RPBE on rescaled PBEsol geometries predicts that the A step (close-packed, with a square microfacet) on the N-ended (111) surface of TiN (space group Fm-3m) (unreconstructed, one layer high, from the vicinal (223) surface with terraces 12.0 Å wide, lowest-energy edge termination in PBEsol at midway chemical potentials, whose least coordinated atom is N with 3 neighbours, with 0.33 fewer N atoms per period than the crystal and its terraces would have) (remark: the same calculation in r2SCAN+rVV10 missed its lab check; a single point with large forces left, so relaxing it would change the energy; the unreconstructed terrace may be unstable against steps) has a step formation energy per period at chemical potentials midway between the elemental limits of -824 meV, a formation energy per unit length of step edge (chemical potentials centered between the pure-element bounds) of -272.3 meV/Å, a step formation energy per period in the Ti-rich limit (μ_Ti of pure Ti) of -1336 meV and a step formation energy per period in the N-rich limit (μ_N of pure N) of -313 meV.
r²SCAN+rVV10 on rescaled PBEsol geometries gives the open ledge with line direction [11-2] on the (111)-oriented surface of Rh (space group No. 225) (non-reconstructed (354) vicinal slab, 1 ML step height, 10.7 Å terrace width) (remark: this method missed its lab check; run without spin, though a magnetic state lies lower) an E_step per period along the step of 1057 meV and a ledge energy per unit length of 227.4 meV/Å.
r²SCAN+rVV10 on rescaled PBEsol geometries gives the close-packed B-type step (triangular microfacet) on the (111) surface of CoSi2 (fluorite structure, unreconstructed, terraces terminated by a complete Si-Co-Si trilayer, single-layer step, from vicinal (331) with terrace width 7.6 Å, third most stable edge termination in PBEsol at mid-range chemical potentials, lowest-coordinated atom 4-fold Co, Si deficit of 1 per period relative to bulk plus terraces) (remark: this method missed its lab check; run without spin, though a magnetic state lies lower) a step formation energy per period at chemical potentials midway between the elemental limits of 1645 meV, a formation energy per unit length of step edge (chemical potentials centered between the pure-element bounds) of 438.4 meV/Å, a step formation energy per period in the Co-rich limit (μ_Co of pure Co) of 1321 meV and a step formation energy per period in the Si-rich limit (μ_Si of pure Si) of 1969 meV.
RPBE on rescaled PBEsol geometries predicts that the close-packed B-type step (triangular microfacet) on the (111) surface of NiSi2 (cubic fluorite, unreconstructed, terrace termination: full Si-Ni-Si layer, step height: one layer, vicinal plane: (331), terrace width: 7.7 Å, edge: lowest in PBEsol energy at midpoint μ, least coordinated edge atom: Ni (CN 6), edge composition: stoichiometric) (remark: the same calculation in r2SCAN+rVV10 missed its lab check) has an E_step per period along the step of 324 meV and a ledge energy per unit length of 83.6 meV/Å.